## zincblende zinc monosulfide (#216), chromium at the zinc position, total magnetization (μB): 4 for q = 0, 5 for q = -1
DFT-HSE06 results
remark: such values missed their lab check
structural relaxation energy of the q = 0 state from the atomic positions of the q = -1 state: 0.28 eV
Huang–Rhys factor S for relaxation in charge state 0 from the geometry of charge state -1: 13
effective vibrational energy ħΩ of the charge 0 state along the 0/-1 configuration coordinate: 18 meV
structural relaxation energy of the q = -1 state from the atomic positions of the q = 0 state: 0.29 eV
Huang–Rhys factor S for relaxation in charge state -1 from the geometry of charge state 0: 13
effective vibrational energy ħΩ of the charge -1 state along the 0/-1 configuration coordinate: 18 meV

## baddeleyite-type hafnium(IV) oxide, carbon at the oxygen position next to tin at the hafnium position, O sublattice position coordinated by 3 Hf atoms, mean separation 2.08 Å, total spin magnetization 1 μB (charge state +1), 2 μB (charge state 0)
DD-r²SCAN results
remark: one charge is never the lowest (negative U); the spin is unsure; such values missed their lab check
structural relaxation energy of the q = +1 state from the atomic positions of the q = 0 state: 2.38 eV

## magnesium monoxide (#225), carbon at the oxygen position, total magnetization (μB): 1 for q = +5, 0 for q = +4
DFT-HSE06 results
remark: it has rearranged away from the named sites; one charge is never the lowest (negative U); an unsure charge correction; such values missed their lab check
structural relaxation energy of the q = +5 state from the atomic positions of the q = +4 state: 1.65 eV
Huang–Rhys factor S for relaxation in charge state +5 from the geometry of charge state +4: 21
effective vibrational energy ħΩ of the charge +5 state along the +5/+4 configuration coordinate: 75 meV
structural relaxation energy of the q = +4 state from the atomic positions of the q = +5 state: 1.75 eV
Huang–Rhys factor S for relaxation in charge state +4 from the geometry of charge state +5: 22
effective vibrational energy ħΩ of the charge +4 state along the +5/+4 configuration coordinate: 79 meV

## zircon-type ZrSiO4, hydrogen interstitial, total magnetization (μB): 0 for q = +1, 1 for q = 0
DD-r²SCAN results
remark: one charge is never the lowest (negative U); such values missed their lab check
structural relaxation energy of the q = +1 state from the atomic positions of the q = 0 state: 0.97 eV
Huang–Rhys factor S for relaxation in charge state +1 from the geometry of charge state 0: 16
effective vibrational energy ħΩ of the charge +1 state along the +1/0 configuration coordinate: 54 meV
structural relaxation energy of the q = 0 state from the atomic positions of the q = +1 state: 0.92 eV
Huang–Rhys factor S for relaxation in charge state 0 from the geometry of charge state +1: 15
effective vibrational energy ħΩ of the charge 0 state along the +1/0 configuration coordinate: 52 meV

## zincblende SiGe, copper at the silicon position, ordered-alloy cell, N↑ − N↓ equivalent to 1 μB with defect charge -2 and 0 μB with defect charge -3
HISS results
remark: such values missed their lab check
structural relaxation energy of the q = -2 state from the atomic positions of the q = -3 state: 0.13 eV
Huang–Rhys factor S for relaxation in charge state -2 from the geometry of charge state -3: 8.3
effective vibrational energy ħΩ of the charge -2 state along the -2/-3 configuration coordinate: 16 meV
structural relaxation energy of the q = -3 state from the atomic positions of the q = -2 state: 0.12 eV
Huang–Rhys factor S for relaxation in charge state -3 from the geometry of charge state -2: 8.1
effective vibrational energy ħΩ of the charge -3 state along the -2/-3 configuration coordinate: 15 meV

## diamond cubic Si (Fd-3m), Bi on Si's site next to interstitial Cl, net spin 0 μB at charge +2 and 1 μB at charge +1
DFT-r2SCAN results
remark: one charge is never the lowest (negative U); the pair isn't bound at some charges; from an extrapolated curve; such values missed their lab check
structural relaxation energy of the q = +1 state from the atomic positions of the q = +2 state: 0.08 eV
Huang–Rhys factor S for relaxation in charge state +1 from the geometry of charge state +2: 6.2

## zincblende gallium monoarsenide, tin at the gallium position next to a vacancy on the gallium sublattice, total magnetization (μB): 2 for q = 0, 1 for q = -1
DFT-HSE06 results
remark: such values missed their lab check
structural relaxation energy of the q = 0 state from the atomic positions of the q = -1 state: 0.13 eV
Huang–Rhys factor S for relaxation in charge state 0 from the geometry of charge state -1: 12
effective vibrational energy ħΩ of the charge 0 state along the 0/-1 configuration coordinate: 9 meV
structural relaxation energy of the q = -1 state from the atomic positions of the q = 0 state: 0.14 eV
Huang–Rhys factor S for relaxation in charge state -1 from the geometry of charge state 0: 11
effective vibrational energy ħΩ of the charge -1 state along the 0/-1 configuration coordinate: 12 meV

## 4H-carborundum (#186), magnesium at the silicon position next to a vacancy on the silicon sublattice, kk configuration on Si sites, total magnetic moment 1 μ_B for q = -1 and 2 μ_B for q = -2, metastable configuration for q = -2
DFT-r2SCAN results
remark: the same atoms are lower as another defect; may be a broken-symmetry spin state; the spin is unsure; the pair isn't bound at some charges; such values missed their lab check
structural relaxation energy of the q = -1 state from the atomic positions of the q = -2 state: 0.33 eV
structural relaxation energy of the q = -2 state from the atomic positions of the q = -1 state: 0.57 eV

## cubic diindium trioxide, vacancy on the indium sublattice next to the fluorine interstitial, In sublattice position coordinated by 6 O atoms, mean separation 2.19 Å, total spin magnetization 2 μB (charge state 0), 1 μB (charge state -1)
DFT-r2SCAN results
remark: the same atoms are lower as another defect; one charge is never the lowest (negative U); such values missed their lab check
structural relaxation energy of the q = 0 state from the atomic positions of the q = -1 state: 0.94 eV
Huang–Rhys factor S for relaxation in charge state 0 from the geometry of charge state -1: 33
effective vibrational energy ħΩ of the charge 0 state along the 0/-1 configuration coordinate: 24 meV
effective vibrational energy ħΩ of the charge -1 state along the 0/-1 configuration coordinate: 28 meV

## alpha-quartz germanium(IV) oxide (#152), vacancy on the germanium sublattice, net magnetization 0 μB (q = 0), 1 μB (q = -1), metastable geometry for q = 0
DD-r²SCAN results
remark: a lower electronic state was found; it has rearranged away from the named sites; one charge is never the lowest (negative U); from an extrapolated curve; such values missed their lab check
structural relaxation energy of the q = -1 state from the atomic positions of the q = 0 state: 5.36 eV

## wurtzite aluminium nitride (#186), titanium at the aluminum position next to the hydrogen interstitial, net magnetization 1 μB (q = +1), 0 μB (q = 0), metastable geometry for q = +1
DFT-r2SCAN results
remark: one charge is never the lowest (negative U); such values missed their lab check
structural relaxation energy of the q = +1 state from the atomic positions of the q = 0 state: 0.81 eV
Huang–Rhys factor S for relaxation in charge state +1 from the geometry of charge state 0: 12
effective vibrational energy ħΩ of the charge +1 state along the +1/0 configuration coordinate: 60 meV
structural relaxation energy of the q = 0 state from the atomic positions of the q = +1 state: 1.11 eV
Huang–Rhys factor S for relaxation in charge state 0 from the geometry of charge state +1: 14
effective vibrational energy ħΩ of the charge 0 state along the +1/0 configuration coordinate: 73 meV

## calcium difluoride (#225), lanthanum at the calcium position, net magnetization 1 μB (q = 0), 0 μB (q = -1), metastable geometry for q = -1
DFT-HSE06 results
remark: such values missed their lab check
structural relaxation energy of the q = 0 state from the atomic positions of the q = -1 state: 1.36 eV
Huang–Rhys factor S for relaxation in charge state 0 from the geometry of charge state -1: 32
effective vibrational energy ħΩ of the charge 0 state along the 0/-1 configuration coordinate: 36 meV
effective vibrational energy ħΩ of the charge -1 state along the 0/-1 configuration coordinate: 36 meV
PL band width W(0 K) for hole capture by the -1 state: 0.60 eV